DFT results

tetragonal Ba2ScTaO6 (space group #123), (110) in-plane biaxial strain of +1.5% / DFT-PBE / lowest zone-center optical phonon frequency (negative if imaginary): -142.6 cm^-1
CsCl-type HfCo, at the lattice parameters of HfRu / WC / average DOS within approximately ±0.2 eV of the Fermi level: 0.726 states/eV per atom / mean Fermi velocity ⟨v_F⟩: 3.801 10⁵ m/s / DOS spin polarization near E_F: 15.37 % / highest spin magnetic moment among all atomic sites: 1.017 Bohr magnetons